{"compound": "3C-SiC", "space_group": "F-43m", "system": "Co on Si's site, net spin 1 μB at charge 0 and 2 μB at charge -1, in a metastable form at charge -1", "method": "HISS + one-dimensional multiphonon theory with HSE06 coupling", "remark": "from an extrapolated curve; other routes probably dominate; such values missed their lab check badly, and real capture can be far faster", "direct nonradiative multiphonon hole capture cross section at T = 300 K, initial charge state -1 [cm²]": 1.3e-19}
{"compound": "wurtzite GaN", "space_group": "P63mc", "system": "Ga-site Zn paired with Ga-site Be (ZnGa–BeGa), μ_tot(q = +1) = 1 μB, μ_tot(q = 0) = 0 μB", "method": "HSE06 + one-dimensional multiphonon theory", "remark": "one charge is never the lowest (negative U); other routes probably dominate; such values missed their lab check badly, and real capture can be far faster", "σ_n (direct multiphonon, 300 K, q = +1) [cm²]": 9.5e-20, "σ_n (direct multiphonon, 150 K, q = +1) [cm²]": 4.6e-20, "σ_n (direct multiphonon, 450 K, q = +1) [cm²]": 3.4e-19, "C_n (300 K, direct multiphonon capture, defect charge q = +1 before capture) [cm³/s]": 2.5e-12, "thermal activation energy of σ_n near 300 K, electron capture at q = +1 [eV]": 0.06}
{"compound": "InGaZnO4", "space_group": "P2/m", "system": "interstitial F paired with Ga-site Al (F_i–Al_Ga), cation-ordered cell, M = 2 μB at charge +1, M = 1 μB at charge 0", "method": "DD-r2SCAN + one-dimensional multiphonon theory with HSE06 coupling", "remark": "the same atoms are lower as another defect; from an extrapolated curve; such values missed their lab check badly, and real capture can be far faster", "direct nonradiative multiphonon hole capture cross section at T = 300 K, initial charge state 0 [cm²]": 1.2e-15}
{"compound": "wurtzite ZnO", "space_group": "P63mc", "system": "O-site Te (TeO), μ_tot(q = +4) = 0 μB, μ_tot(q = +3) = 1 μB, q = +3 in a metastable atomic configuration", "method": "r2SCAN + one-dimensional multiphonon theory with HSE06 coupling", "remark": "the same atoms are lower as another defect; one charge is never the lowest (negative U); an unsure charge correction; one vibration describes it poorly; one charge would lose its carrier to a band; from an extrapolated curve; other routes probably dominate; such values missed their lab check badly, and real capture can be far faster", "σ_n (direct multiphonon, 300 K, q = +4) [cm²]": 7.8e-18}